Computed values

| Compound | Symmetry | Theory | Volume per atom [Å^3/atom] |
|---|---|---|---|
| triclinic Ag₂B₂SSe₃ | #1 | GGA-PBEsol | 17.7 |
| tetragonal BaCu₃In | #107 | GGA-PBEsol | 20.7 |
| monoclinic Lu₄As₂SbBi | #10 | r²SCAN | 25.8 |
| monoclinic Ca₂MgTl₄Al₂ | #12 | LDA | 23.9 |